With r2SCAN + spin-orbit coupling, we obtain for tetragonal LiAgO2 (space group P42/mmc, #131) a magnitude of the valence-band spin splitting of 0.00 meV, an α (VB spin splitting) of 0.00 eV Å, an energy separation of the spin-split conduction bands of 0.00 meV and a conduction-band spin-splitting constant α of 0.00 eV Å.
Calculations on C32H36AsClNO4Rh (space group P1) with r2SCAN + spin-orbit coupling yield a magnitude of the valence-band spin splitting of 0.00 meV, an energy separation of the spin-split conduction bands of 11 meV and a conduction-band spin-splitting constant α of 0.07 eV Å.
With r2SCAN + spin-orbit coupling, we obtain for C11H14ClNO (space group P-1) a magnitude of the valence-band spin splitting of 0.00 meV, an α (VB spin splitting) of 0.00 eV Å, an energy separation of the spin-split conduction bands of 0.00 meV and a conduction-band spin-splitting constant α of 0.00 eV Å.
Calculations on triclinic C28H32N2O4S4 (space group P-1, #2) with r2SCAN + spin-orbit coupling yield a magnitude of the valence-band spin splitting of 0.00 meV, an α (VB spin splitting) of 0.00 eV Å, an energy separation of the spin-split conduction bands of 0.00 meV and a conduction-band spin-splitting constant α of 0.00 eV Å.
Calculations on hexagonal KBiZn4O7 (space group P63mc, #186) with r2SCAN + spin-orbit coupling yield a magnitude of the valence-band spin splitting of 4 meV and an energy separation of the spin-split conduction bands of 0.00 meV.
With r2SCAN + spin-orbit coupling, we obtain for trigonal RbLiPbF6 (space group P-31c, #163) a magnitude of the valence-band spin splitting of 0.00 meV, an α (VB spin splitting) of 0.00 eV Å, an energy separation of the spin-split conduction bands of 0.00 meV and a conduction-band spin-splitting constant α of 0.00 eV Å.
Calculations on GaAsO3 (space group Cm) with r2SCAN + spin-orbit coupling yield a magnitude of the valence-band spin splitting of 0.00 meV and an energy separation of the spin-split conduction bands of 0.00 meV.
Calculations on C14H10N2O4S (space group P-1) with r2SCAN + spin-orbit coupling yield a magnitude of the valence-band spin splitting of 0.00 meV, an α (VB spin splitting) of 0.00 eV Å, an energy separation of the spin-split conduction bands of 0.00 meV and a conduction-band spin-splitting constant α of 0.00 eV Å.